r2SCAN, of the electrons alone run on Tl₂ICl in Fm-3m finished: double refraction = 0.000, real part of the refractive index = 2.421
r2SCAN, of the electrons alone, at long wavelengths run on Mg₂Al₂Se₅ in P-3m1 finished: double refraction = 0.038, real part of the refractive index = 2.318
r2SCAN, of the electrons alone, at long wavelengths run on Rb₂Ni₃Se₄ in Fmmm finished: double refraction = 0.595, real part of the refractive index = 2.687
r2SCAN, of the electrons alone, at long wavelengths run on RbAuTe in Pmma finished: double refraction = 1.074, real part of the refractive index = 2.488
r2SCAN, of the electrons alone run on SrPbI4 in Pmc21 finished: double refraction = 0.015, real part of the refractive index = 2.204
r2SCAN, of the electrons alone, at long wavelengths run on NaGaTeS in Cc finished: double refraction = 0.305, real part of the refractive index = 2.361
r2SCAN, of the electrons alone, at long wavelengths run on K2TeI2Cl4 in C2/m finished: double refraction = 0.311, real part of the refractive index = 1.932
r2SCAN, of the electrons alone, at long wavelengths run on calcium thiocyanate (Ca(SCN)₂) in Immm finished: double refraction = 0.582, real part of the refractive index = 1.821
r2SCAN, of the electrons alone, at long wavelengths run on K2Li2Be3F10 in P21212 finished: double refraction = 0.016, real part of the refractive index = 1.292
r2SCAN, of the electrons alone, at long wavelengths run on PbGa₂GeS₆ in P1 finished: double refraction = 0.149, real part of the refractive index = 2.470
r2SCAN, of the electrons alone, at long wavelengths run on K₂TeSe₄ in C2/m finished: double refraction = 0.542, real part of the refractive index = 2.804
r2SCAN, of the electrons alone, at long wavelengths run on tricalcium diphosphide (Ca₃P₂) in Pnma finished: double refraction = 0.036, real part of the refractive index = 2.728